3C-SiC [F-43m] was studied in RPBE, where its energy relative to the P3m1 structure equals -0.66 meV/atom.